Simulation summary

Task: estimate the TASK on r2SCAN geometries result for GaAs (F-43m) with Zn on 3.7% of the Ga sites (8.1×10²⁰ cm⁻³) (periodic array of neutral dopants, at the undoped r2SCAN lattice, no spin-orbit coupling) (remark: not checked against measurements).
Answer: Fermi velocity relative to that of the undoped band, corrected for supercell zone folding 0.99, spectral weight retained by the unfolded band at EF 95 %, proportion of the band's wavefunction weight on Zn sites at E = EF 2.9 % and fraction of the band on the replaced host atom prior to doping, at the Fermi surface 1.0 %

Q: What does r2SCAN+rVV10 give for HfCl4 adsorbed on Mo(110) with a (2×1) overlayer of 0.5 ML O in threefold hollow sites (1.12 nm² cell)?
A: The shortest Hf–O distance between the molecule and the surface (Hf in the molecule, O in the surface) is 2.16 Å, the shortest Cl–Mo distance between the molecule and the surface (Cl in the molecule, Mo in the surface) is 2.61 Å, the maximum Hf-Cl bond strain in the molecule on adsorption is 12 % and the adsorbate net charge from Bader analysis is 0.05 e.

Q: What does transition-state theory on CCSD(T)//PBE0-D3(BJ) give for the gas-phase reaction Ga(NEtMe)3 → GaH(NEtMe)2 + MeN=CHMe (remark: not checked against measurements)?
A: The decadic logarithm of k∞ in s⁻¹ at a temperature of 200 °C is -5.8, the decadic logarithm of k∞ in s⁻¹ at a temperature of 300 °C is -2.5 and the decadic logarithm of k∞ in s⁻¹ at a temperature of 400 °C is -0.2.

Task: estimate the r²SCAN result for an O atom (bonded to 3 In and 1 Ga; 2.87 Å from the defect) at an O vacancy (charge +2; the missing O was bonded to 2 In and 1 Ga; nearest metals In at 2.2 Å, Ga at 2.9 Å, Zn at 3.2 Å, In at 3.4 Å and Ga at 3.8 Å) in amorphous multicomponent oxide with In, Ga and Zn cations in a mole ratio of 2:1:1 (remark: not checked against measurements; a learned potential made the glass; without the cell's charged background, about 0.2 eV higher per unit of positive charge; with the core hole its sign may differ).
Answer: initial-state chemical shift of the O 1s binding energy from its mean in the defect-free film 0.25 eV and defect-induced initial-state shift in the O 1s binding energy of the same atom 0.08 eV

Q: What does HSE06 give for an O vacancy with 2 of its neighboring O swapped for 2 N, near the a-Al2O3/a-InGaZnO4 interface (2.0 Å into the amorphous Al2O3 from interface 1) (remark: one site in one model)?
A: The total spin magnetization in charge state +1 is 1 μB and the largest Hirshfeld atomic magnetic moment, on N, in charge state +1 is 0.77 μB.

Q: What does RPBE//rev-vdW-DF2 give for ethylcyclopentadienyl on the Ru(10-11) surface (0.93 nm² cell) (remark: not checked against measurements)?
A: The E_form per adsorbate (mean, 1.1 nm⁻², reference states CH4(g), H2(g)) is 7.09 eV, the E_form per adsorbate (mean, 2.2 nm⁻², reference states CH4(g), H2(g)) is 7.41 eV and the E_form per adsorbate (mean, 3.2 nm⁻², reference states CH4(g), H2(g)) is 8.05 eV.

Q: What does B2GP-PLYP-D3(BJ)//ωB97X-D3(BJ) give for gaseous Ti(NMe2) (name: (dimethylamido)titanium) (remark: not checked against measurements; a ground state's spin is unsure)?
A: The ionisation energy (vertical) is 6.00 eV, the VEA is 0.61 eV and the adiabatic electron affinity (AEA) is 0.68 eV.

Q: What does HISS give for an O-site vacancy in C-type yttrium oxide (net spin 0 μB at charge +2 and 1 μB at charge +1) (remark: the host also self-traps holes; such barriers missed their lab check, and real ones can be far lower)?
A: The classical hole-capture energy barrier from the crossing of the configuration-coordinate curves, initial charge +1 is 1.69 eV and the non-radiative hole-capture barrier by Marcus theory, starting from charge state +1 is 1.42 eV.